DFT results

PBEsol0 gives Si2OSe3 (C2/m) a calculated band gap of 3.71 eV.
PBEsol predicts that CsKAcBiTe4 (P2/m) has a calculated band gap of 1.24 eV.
rMS-RPBEl predicts that the (0001) surface of NiSnSb (R-3m) (21.1 Å film) has a calculated band gap of 0.00 eV.
HSE12s gives a (001) slab of Sc5S2 (C2/c) (12.4 Å thick film) a calculated band gap of 0.00 eV.